Calculated properties

PtAgIn3Al [P4/nmm] | r2SCAN meta-GGA | density ρ 8.68 g/cm³ | energy relative to competing phases 36 meV atom⁻¹ | atomization energy per atom 3.62 eV per atom | total density of states (TDOS) at E_F 0.34 per eV per atom
MgSiO3 [I41/a] | r2SCAN meta-GGA | shear modulus μ 86 GPa | Young modulus 220 GPa [experimental value: shear modulus 89.7 GPa (majorite, Brillouin spectroscopy); MgSiO3 (phase not stated): Young's modulus 90 GPa (ceramic)]
Nb2O5 (niobium pentoxide) [Cmm2] | r2SCAN meta-GGA | total magnetic moment per atom 0.00 μ_B/atom
MgBe2P2 [P-3m1] | LAK | average volume per atom 14.3 Å³ per atom